DFT-PBEsol gives NbVW2 (#8) a V/N of 15.5 Å³ per atom. MACE-MPA-0+D3(BJ) (machine-learned potential) gives WMoSe4 (#51) a V/N of 20.6 Å³ per atom.